Computed values

the gas-phase dissociation Ru(cod)(CO)2 → Ru(CO)2 + cod (cod: 1,5-cyclooctadiene) was studied in B2GP-PLYP-D3(BJ)//ωB97X-D3(BJ) (remark: not checked against measurements), where its energy required to break the bond at T = 0 K equals 2.99 eV.
Within PBE0-D3(BJ)//ωB97X-D3(BJ), the gas-phase dissociation SiHMeCl → SiMeCl + H (remark: not checked against measurements) is found to have an energy required to break the bond at T = 0 K of 2.51 eV.
the unimolecular gas-phase decomposition of FeBr(CO)2 to FeBr(CO) + CO was studied in r2SCAN-D4//ωB97X-D3(BJ) (remark: not checked against measurements; a ground state's spin is unsure), where its energy required to break the bond at T = 0 K equals 1.07 eV.
the gas-phase dissociation Ni(CO)3(CNMe) → Ni(CO)2(CNMe) + CO (CNMe: methyl isocyanide) was studied in B2GP-PLYP-D3(BJ)//ωB97X-D3(BJ) (remark: not checked against measurements), where its energy required to break the bond at T = 0 K equals 1.66 eV.
the gas-phase dissociation CoCp(C2H4)2 → Co(C2H4)2 + Cp was studied in PBE0-D3(BJ)//ωB97X-D3(BJ) (remark: not checked against measurements; the double hybrid and the other functionals disagree), where its energy required to break the bond at T = 0 K equals 2.65 eV.
Within PBE0-D3(BJ)//ωB97X-D3(BJ), the dissociation of AlH2(SH) into AlH(SH) and H in the gas phase (remark: not checked against measurements) is found to have an energy required to break the bond at T = 0 K of 3.34 eV.
Within PBE0-D3(BJ)//ωB97X-D3(BJ), the gas-phase dissociation AlMe2(OSiMe3) → AlMe2 + OSiMe3 (remark: not checked against measurements) is found to have an energy required to break the bond at T = 0 K of 5.60 eV.
Within PBE0-D3(BJ)//ωB97X-D3(BJ), the unimolecular gas-phase decomposition of SnH(NH2)2 to SnH(NH2) + NH2 (remark: not checked against measurements) is found to have an energy required to break the bond at T = 0 K of 1.59 eV.